DFT results

Q: What does rSCAN give for KScHfSnO₆ (Pm) (remark: doubtful: it includes the strain energy of another functional's geometry)?
A: The KScSn₂O₆–KScHf₂O₆ mixing energy (Pmm2 endmembers as reference) is -3.050 meV per atom.